Calculated properties

* Fe2Co4ZnSi [P4/mmm, tetragonal], 1 + 1 superlattice: LDA magnetocrystalline anisotropy energy density (positive for an easy axis) -0.038 MJ/m³, μ_orb of the most magnetic element 0.051 μB, Poisson's ratio (Voigt–Reuss–Hill average) 0.317, longitudinal acoustic velocity (polycrystalline average) 6.617 km/s, vt (polycrystal) 3.425 km/s, Debye temperature (elastic) 521.6 K
* MnPtNi6 [P4/mmm], 1 + 1 superlattice: LDA magnetocrystalline anisotropy energy density (positive for an easy axis) -1.599 MJ/m³, μ_orb of the most magnetic element 0.012 μB, Poisson's ratio (Voigt–Reuss–Hill average) 0.305, longitudinal acoustic velocity (polycrystalline average) 5.665 km/s, vt (polycrystal) 2.998 km/s, Debye temperature (elastic) 451.4 K
* Mn2Co4SiGe [P4/nmm, tetragonal], 2 + 2 superlattice: LDA magnetocrystalline anisotropy energy density (positive for an easy axis) 0.040 MJ/m³, μ_orb of the most magnetic element 0.017 μB, Poisson's ratio (Voigt–Reuss–Hill average) 0.304, longitudinal acoustic velocity (polycrystalline average) 6.868 km/s, vt (polycrystal) 3.647 km/s, Debye temperature (elastic) 550.8 K